Simulation summary

- isolated slab with 6 metal-atom layers built from bulk P21/c Hf0.5Zr0.5O2 in the (010) orientation, alternating planes of hafnium and zirconium, uptake of 4 H2O per 27 Å² cell on each face: one-shot HSE06 on r2SCAN+rVV10 orbitals and geometries (remark: not checked against measurements; some molecules are loosely bound and turn easily; sensitive to the arrangement of H; the k-mesh can miss a band edge) ionization potential (IP) at the face with the higher vacuum level 7.63 eV, ionisation energy on the lower-vacuum-level side 6.45 eV, depth of the conduction band minimum below the higher of the two surface vacuum levels 2.03 eV, electron affinity (E_vac − EC), lower-E_vac surface 0.85 eV, calculated energy gap (counting any surface states) 5.6 eV
- Pca2_1 HfO2 (111) slab in vacuum (5 cation layers), c as the polar axis, O exchanged for F on the negative surface and F⁻ adsorbed on the positive surface, 1 of each per 1×2 cell of area 90 Å²: r2SCAN+rVV10 (remark: the same calculation in HSE06 missed its lab check; the k-mesh can miss a band edge) ionization energy (IE) from the bulk VBM at the face with positive polarization charge 7.22 eV, ionization energy from the bulk VBM at the negative polar surface 7.93 eV
- freestanding ZrO2 membrane with (100) faces and 4 cation layers, derived from the antipolar orthorhombic Pbca polymorph, indices in the a, b, c = 10.1, 5.3, 5.1 Å setting, adsorbate-free: r2SCAN+rVV10 (remark: not checked against measurements; the k-mesh can miss a band edge) IP (average of both sides) 7.40 eV, mean of the top- and bottom-surface EAs 3.28 eV, calculated energy gap (counting any surface states) 4.1 eV
- (001)-cut slab of θ-Al2O3 (C2/m) with 8 cationic layers and vacuum on both sides, indices in the a, b, c = 11.8, 2.9, 5.6 Å setting, adsorbate-free: r2SCAN+rVV10 (remark: not checked against measurements; the k-mesh can miss a band edge) IP (average of both sides) 8.63 eV, mean of the top- and bottom-surface EAs 4.69 eV, calculated energy gap (counting any surface states) 3.9 eV
- a free-standing (110) film of 4 cation layers cut from rutile (P42/mnm) TiO2, at +2% biaxial strain, bare: HSE06 on r2SCAN+rVV10 geometries (remark: this method missed its lab check; the k-mesh can miss a band edge) ionization energy from the bulk VBM averaged over both surfaces 7.92 eV
- freestanding (110) film of cubic-phase CeO2 (fluorite, space group Fm-3m) with a thickness of 9 cation layers, no adsorbates: r2SCAN+rVV10 (remark: not checked against measurements; the k-mesh can miss a band edge) IP (average of both sides) 5.09 eV, mean of the top- and bottom-surface EAs 3.32 eV, calculated energy gap (counting any surface states) 1.8 eV